Computed values

* C2TaW in P4/mmm, ε_biax = -1.2% in the (001) plane: PBE (remark: doubtful) E_strain 8.899 meV atom⁻¹
* Cu2ZnSnS4 in I-4, -0.8% biaxial strain in the (001) plane: PET-OMat-S (machine-learned potential) E_strain 0.632 meV atom⁻¹, mean in-plane stress (negative in compression) -0.626 GPa
* Al3As5GaIn in R3m, ε_biax = +1.5% in the (0001) plane: PBE E_strain 4.636 meV atom⁻¹, mean in-plane stress (negative in compression) 1.954 GPa
* NbP in I41md, ε_biax = -1.5% in the (110) plane: PBEsol E_strain 10.75 meV atom⁻¹, mean in-plane stress (negative in compression) -7.571 GPa
* AsGa2P in P3m1, under biaxial strain of +3% in the (0001) plane, other dimensions fixed: PBEsol E_strain 20.80 meV atom⁻¹, mean in-plane stress (negative in compression) 5.039 GPa
* Ge3N8Si3 in P-6, ε_biax = +1.5% in the (0001) plane: PET-OMAD-S (machine-learned potential) E_strain 7.020 meV atom⁻¹, mean in-plane stress (negative in compression) 6.538 GPa
* trigonal Te in P3121, ε_biax = +1.5% in the (10-10) plane: MS2 E_strain 2.511 meV atom⁻¹, mean in-plane stress (negative in compression) 0.868 GPa
* LaNbO4 in I41/a, under biaxial strain of +1.5% in the (001) plane, other dimensions fixed: PBE E_strain 5.516 meV atom⁻¹, mean in-plane stress (negative in compression) 3.924 GPa
* Cd4Hg2SSe5 in P3m1, [0001] axis strained uniaxially by +0.5%: PET-OMat-S (machine-learned potential) E_strain 0.137 meV atom⁻¹, longitudinal stress in uniaxial tension (+) or compression (−) 0.291 GPa
* MoSi6W2 in C222, under biaxial strain of +1% in the (001) plane, other dimensions fixed: r2SCAN E_strain 4.321 meV atom⁻¹, mean in-plane stress (negative in compression) 5.050 GPa
* CePd2Si2 in I4/mmm, -2.4% biaxial strain in the (001) plane, other dimensions held: PET-OMat-S (machine-learned potential) E_strain 16.74 meV atom⁻¹, mean in-plane stress (negative in compression) -6.787 GPa
* CrMnO4 in Cmmm, -2.25% strain along the [100] axis, no transverse cell relaxation: PET-OMat-S (machine-learned potential) E_strain 7.051 meV atom⁻¹, longitudinal stress in uniaxial tension (+) or compression (−) -10.56 GPa
* SnSi2Ge3 in Imm2, +0.5% uniaxial strain along [001]: PBEsol E_strain 0.151 meV atom⁻¹, longitudinal stress in uniaxial tension (+) or compression (−) 0.452 GPa
* Ca4OPSb in I4mm, ε_biax = -0.8% in the (001) plane: SevenNet-l3i5 (machine-learned potential) E_strain 1.253 meV atom⁻¹, mean in-plane stress (negative in compression) -1.051 GPa
* Mo6TaW in Pm, ε_biax = -1% in the (001) plane: PET-OMAD-S (machine-learned potential) E_strain 3.524 meV atom⁻¹, mean in-plane stress (negative in compression) -3.591 GPa
* CdMgS4Zn2 in P3m1, ε_biax = +1% in the (0001) plane: PBEsol E_strain 1.524 meV atom⁻¹, mean in-plane stress (negative in compression) 1.130 GPa
* OPb, two-dimensional (2D) nanosheet, uniaxial strain εyy = -1.5%, y in-plane and ⊥ shortest lattice vector: PET-OMat-S (machine-learned potential) E_strain 0.383 meV atom⁻¹, uniaxial stress (tension positive) -0.138 N/m
* Ba3Ti2SnO9 in Pmm2, +1.6% uniaxial strain along [100]: rigid-ion Morse (force field) (remark: doubtful) E_strain 1.641 meV atom⁻¹, longitudinal stress in uniaxial tension (+) or compression (−) 2.443 GPa
* hcp Ru in P63/mmc, -3.6% biaxial strain in the (11-20) plane, other dimensions held: GFN1-xTB (tight binding) E_strain 72.01 meV atom⁻¹, mean in-plane stress (negative in compression) -25.66 GPa
* CdHg2O6Zn3 in Cm, ε_biax = -1.5% in the (100) plane: PBEsol E_strain 2.194 meV atom⁻¹, mean in-plane stress (negative in compression) -1.536 GPa
* Al2InN5Sc2 in R-3m, [0001] axis strained uniaxially by -1%: PBE E_strain 1.363 meV atom⁻¹, longitudinal stress in uniaxial tension (+) or compression (−) -4.098 GPa
* C3Ta2Ti in P-3m1, -3.6% strain along the [0001] axis, no transverse cell relaxation: CHGNet 0.3.0 (machine-learned potential) E_strain 17.01 meV atom⁻¹, longitudinal stress in uniaxial tension (+) or compression (−) -14.57 GPa
* CoPtPdNi in Pm, -0.5% biaxial strain in the (001) plane: PET-OMat-S (machine-learned potential) E_strain 0.499 meV atom⁻¹, mean in-plane stress (negative in compression) -1.219 GPa
* D022 Pd3V, ε_biax = +1.2% in the (001) plane: MEAM (force field) E_strain 1.531 meV atom⁻¹, mean in-plane stress (negative in compression) 1.452 GPa
* CdO6Sn2Zn in R3, sheared by +2.4% between the [0001] and [11-20] axes: PBE E_strain 0.438 meV atom⁻¹, shearing stress 0.493 GPa
* Mo3Se8W in Pmm2, under biaxial strain of +1.5% in the (010) plane, other dimensions fixed: CHGNet 0.3.0+D3(BJ) (machine-learned potential) E_strain 5.486 meV atom⁻¹, mean in-plane stress (negative in compression) 2.875 GPa
* Ba2O6TiZr in Pmm2, ε_biax = +1% in the (001) plane: LDA E_strain 2.758 meV atom⁻¹, mean in-plane stress (negative in compression) 3.519 GPa
* BaO6SrTi2 in R3m, under biaxial strain of -3% in the (0001) plane, other dimensions fixed: PET-MAD-S 1.6 (machine-learned potential) E_strain 26.55 meV atom⁻¹, mean in-plane stress (negative in compression) -12.49 GPa
* AlBN2 in P3m1, ε_biax = -1.2% in the (0001) plane: WC E_strain 4.313 meV atom⁻¹, mean in-plane stress (negative in compression) -7.020 GPa
* PbSe2Te2Zn3 in Cm, ε_biax = -2.4% in the (010) plane: PBE+D3 E_strain 4.492 meV atom⁻¹, mean in-plane stress (negative in compression) -1.020 GPa
* HfZrTi2O8 in Pm, +1% uniaxial strain along [001]: PBE E_strain 0.217 meV atom⁻¹, longitudinal stress in uniaxial tension (+) or compression (−) 0.326 GPa
* CdMgO3Zn in P3m1, [0001] axis strained uniaxially by +1.5%: revPBE+D3 E_strain 1.444 meV atom⁻¹, longitudinal stress in uniaxial tension (+) or compression (−) 2.358 GPa